Formula; Method; Energy from the start [eV]
Si: silicon with 3 B added and 4 Si removed, in charge state −2, structure a63e53; PBEsol; 0.03